First-principles data

monoclinic WMoSe2Te2 in C2/m, no. 12, 2D form, 2 monolayers by SevenNet-l3i5+D3(BJ) (machine-learned potential) -> cleavage energy E_cl 0.69 J/m^2
monoclinic MgSn3O4 (magnesium tin oxide) in C2/m, no. 12, 2D form, 1 ML by r2SCAN+D3(BJ) -> cleavage energy E_cl 0.42 J/m^2
monoclinic Bi2STeI2 in Pm, no. 6, 2D form, 1 ML by rVV10 -> cleavage energy E_cl 0.29 J/m^2
IrSF in P3m1, sheet, 2 layers by rVV10 -> cleavage energy E_cl 0.58 J/m^2
Bi2SbGaTe6 in Pm, sheet, 2 layers by r2SCAN+rVV10 -> cleavage energy E_cl 0.33 J/m^2
rhombohedral SbP in R3m, no. 160, 2D form, 5 monolayers by rVV10 -> cleavage energy E_cl 0.77 J/m^2
InAlCl6 in C2, sheet, 4 layers by r2SCAN+D3(BJ) -> cleavage energy E_cl 0.19 J/m^2
Sb2Te3 in P-3m1, sheet, 2 layers by optB88-vdW -> cleavage energy E_cl 0.33 J/m^2
TaSn4S5Se5 in Cm, sheet, 2 layers by r2SCAN+rVV10 -> cleavage energy E_cl 0.29 J/m^2
triclinic ZrSe2Br2 in P-1, no. 2, 2D form, 2 monolayers by HSE06+D3 -> cleavage energy E_cl 0.18 J/m^2
monoclinic WMoSSe3 in P21/m, no. 11, 2D form, 2 monolayers by PET-OMat-S+D3(BJ) (machine-learned potential) -> cleavage energy E_cl 0.57 J/m^2
trigonal Mg2Al2S3Te2 in P-3m1, no. 164, 2D form, 1 ML by rVV10 -> cleavage energy E_cl 0.32 J/m^2
LiCN4H2O in P-1, sheet, 1 layer by r2SCAN+D4 -> cleavage energy E_cl 0.66 J/m^2
monoclinic MgSnAt4 in C2/m, no. 12, 2D form, 1 ML by HSE06+D3 -> cleavage energy E_cl 0.14 J/m^2
Zr3VS8 in R-3m, sheet, 2 layers by r2SCAN+D3(BJ) -> cleavage energy E_cl 0.34 J/m^2
trigonal ordered GaTe0.5Se0.5 in P3m1, no. 156, 2D form, 3 monolayers by PET-OMat-S+D3(BJ) (machine-learned potential) -> cleavage energy E_cl 0.31 J/m^2